With r2SCAN with spin–orbit coupling, we obtain for BaSr3Si2 in Pmc21 (remark: The undoped crystal's own electrons and holes change the coefficient by 10 μV/K or more up to 10¹⁹ per cm³ at 600 K and up to 10²⁰ at 900 K, and the second set's often at heavier doping and lower temperature too. Those values, of which some even have their sign reversed, hang on the gap, and on giving electrons and holes the same relaxation time. r2SCAN usually makes a gap too narrow. HSE06 gives these bands a gap of 0.56 eV) a S_undoped(300 K) with DOS scattering of -408 uV/K, a S_undoped(600 K) with DOS scattering of -251 uV/K and a S_undoped(900 K) with DOS scattering of -194 uV/K.

Calculations on the S 2p3/2 core level of zirconium disulfide (ZrS2) in P63mc, no. 186 with HSE06 yield a binding energy with respect to the top of the valence band of 159.98 eV.

Calculations on GeAs2O7 in P-1, no. 2 (at 600 K) with r²SCAN yield a Λ_median of heat-carrying phonons of 15 nm, a median group speed of heat-conducting phonon modes of 3.1 km/s and a median relaxation time of heat-carrying phonons of 4.7 ps.

With r2SCAN with spin–orbit coupling, we obtain for holes in Ba2InO3Cl in P4/nmm, no. 129 a Seebeck coefficient at 900 K and a carrier concentration of 1e+18 cm⁻³ of 664 uV/K, a Seebeck coefficient at 900 K and a carrier concentration of 1e+19 cm⁻³ of 466 uV/K, a Seebeck coefficient at 900 K and a carrier concentration of 1e+20 cm⁻³ of 270 uV/K and a Seebeck coefficient at 900 K and a carrier concentration of 1e+21 cm⁻³ of 114 uV/K.

Calculations on electrons in YAlO3 in R-3c with HSE06 with spin–orbit coupling yield a Seebeck coefficient at 300 K and a carrier concentration of 1e+18 cm⁻³ of -617 uV/K, a Seebeck coefficient at 300 K and a carrier concentration of 1e+19 cm⁻³ of -419 uV/K, a Seebeck coefficient at 300 K and a carrier concentration of 1e+20 cm⁻³ of -222 uV/K and a Seebeck coefficient at 300 K and a carrier concentration of 1e+21 cm⁻³ of -67 uV/K.

Calculations on SrMnGe2O6 in C2/c, no. 15 (at 300 K) with r2SCAN+U yield a lattice thermal conductivity κL of an individual 100 nm crystallite along the a axis of 3.1 W/m·K, a lattice thermal conductivity along the b axis within a single 100 nm grain of 2.7 W/m·K and a lattice contribution to the thermal conductivity along c within one grain of size 100 nm of 3.7 W/m·K.

With r2SCAN+rVV10, we obtain for (H3O)BF4 in P-1, no. 2 a H-projected mean phonon frequency of 1668 cm⁻¹, a B-projected mean phonon frequency of 902 cm⁻¹, an O-projected mean phonon frequency of 477 cm⁻¹ and a F-projected mean phonon frequency of 355 cm⁻¹.

With r²SCAN, we obtain for lithium niobate-type zinc metagermanate (at 600 K) a κL of 5.1 W/m·K, a monoisotopic lattice thermal conductivity of 5.1 W/m·K, a κL at 100 nm grain size of 3.9 W/m·K, a lattice thermal diffusivity αL of 1.3 mm²/s, a CV per unit volume of 4.02 MJ/(m³ K) and a heat-capacity-weighted phonon–phonon linewidth in per cent of frequency of 5.0.